DFT results

Calculations on the CBr$_{3}$ + H channel of gas-phase CHBr$_{3}$ dissociation with ωB97M-V//ωB97X-D3(BJ) (remark: not checked against measurements) yield a BDE(0 K) of 3.98 eV.

Calculations on the O$_{2}$ + H channel of gas-phase HO$_{2}$ dissociation (parent molecule: hydroperoxyl radical) with ωB97M-V//ωB97X-D3(BJ) (remark: not checked against measurements) yield a BDE(0 K) of 2.05 eV.

Calculations on the gas-phase dissociation LaCl2(OMe) → LaCl2 + OCH3 with PBE0-D3(BJ)//ωB97X-D3(BJ) (remark: not checked against measurements) yield a BDE(0 K) of 4.77 eV.

With PBE0-D3(BJ)//ωB97X-D3(BJ), we obtain for the gas-phase dissociation InMe2(NHMe) → InMe2 + NHMe (remark: not checked against measurements) a BDE(0 K) of 2.79 eV.

With CCSD(T)//ωB97X-D3(BJ), we obtain for the gas-phase dissociation SnMe2F → SnMeF + CH3 (remark: not checked against measurements) a BDE(0 K) of 1.27 eV.

With B2GP-PLYP-D3(BJ)//ωB97X-D3(BJ), we obtain for the gas-phase dissociation AlCl(OSiMe3) → AlCl + OSiMe3 (remark: not checked against measurements) a BDE(0 K) of 3.80 eV.

With B2GP-PLYP-D3(BJ)//ωB97X-D3(BJ), we obtain for the dissociation of gaseous NiPr$_{2}$ into CH$_{3}$CHNCH(CH$_{3}$)$_{2}$ and CH$_{3}$ (parent molecule: diisopropylaminyl radical) (remark: not checked against measurements) a BDE(0 K) of 0.69 eV.

With CCSD(T)//ωB97X-D3(BJ), we obtain for the reaction IrOCl₃(g) → IrCl₃(g) + O(g) (remark: not checked against measurements; some of this molecule's thresholds have a large triples correction) a BDE(0 K) of 3.96 eV.

With PBE0-D3(BJ)//ωB97X-D3(BJ), we obtain for the gas-phase dissociation MeN=CH2 → CH2NCH2 + H (parent molecule: N-methylmethanimine) (remark: not checked against measurements) a BDE(0 K) of 3.53 eV.

Calculations on the HfCl$_{2}$ + Cl channel of gas-phase HfCl$_{3}$ dissociation with r2SCAN-D4//ωB97X-D3(BJ) (remark: not checked against measurements) yield a BDE(0 K) of 5.42 eV.

Calculations on the gas-phase dissociation B(vinyl)Cl2 → BCl2 + C2H3 with CCSD(T)//ωB97X-D3(BJ) (remark: not checked against measurements) yield a BDE(0 K) of 4.97 eV.

With r2SCAN-D4//ωB97X-D3(BJ), we obtain for the RuH(PF$_{3}$)$_{2}$ + H channel of gas-phase RuH$_{2}$(PF$_{3}$)$_{2}$ dissociation (remark: not checked against measurements) a BDE(0 K) of 2.87 eV.

Calculations on the gas-phase dissociation nBu → 1-C4H8 + H (parent molecule: butyl radical) with B2GP-PLYP-D3(BJ)//ωB97X-D3(BJ) (remark: not checked against measurements) yield a BDE(0 K) of 1.38 eV.

With PBE0-D3(BJ)//ωB97X-D3(BJ), we obtain for the dissociation of gaseous W(CO)$_{5}$(N$_{2}$) into W(CO)$_{4}$(N$_{2}$) and CO (remark: not checked against measurements) a BDE(0 K) of 2.00 eV.

With ωB97M-V//ωB97X-D3(BJ), we obtain for the dissociation of gaseous Ca(O$_{2}$CH)$_{2}$ into Ca(O$_{2}$CH) and O$_{2}$CH (remark: not checked against measurements) a BDE(0 K) of 5.88 eV.

With ωB97M-V//ωB97X-D3(BJ), we obtain for the gas-phase dissociation GeMe2I2 → GeMe2I + I (remark: not checked against measurements) a BDE(0 K) of 2.82 eV.